Calculated properties

With LDA, we obtain for a neutral vacant Se site in ordered Hf0.5Ti0.5SSe [P2/m, No. 10] (24-atom cell) a N(E) within ~0.4 eV of E_F of 0.497 states/eV per atom.
With AM05, we obtain for LaRhSi [P213, No. 198] a N(E) within ~0.4 eV of E_F of 0.476 states/eV per atom.